First-principles data

formula	space group	case	method	remark	surface energy σ [J m⁻²]
Ru3CoAl4	I4/mmm	(100) surface, 10.4 Å film	DFT-HSE06	doubtful: it includes the strain energy of another functional's geometry	2.54
CaP₂Pd₄(001)	P4₂/mnm, #136	7.4 Å film	DFT-PBEsol	-	1.50
Ag₂La₂SiSn(112̄0)	P3m1, #156	9.3 Å film	SG4	doubtful: it includes the strain energy of another functional's geometry	1.20
Cd₄S₃SnTe₂(112̄0)	R3m, #160	8.3 Å film	DFT-PBEsol	doubtful: the cells may differ in a second way, such as a distortion that only some of them made, so their differences needn't come from the stated change	0.23
Ta2NbRu	Fm-3m	(110) surface, 13.5 Å film	r²SCAN-L	doubtful: it includes the strain energy of another functional's geometry	2.51
FLaPRh(100)	P4/nmm, #129	9.7 Å film	DFT-PBEsol	-	1.22
La2Au6Al	P-3m1	(11-20) surface, 6.3 Å film	DFT-PBEsol	-	1.05
AgCuZn₂(100)	I4̄m2, #119	7.4 Å film	SCAN+rVV10	doubtful: it includes the strain energy of another functional's geometry	1.47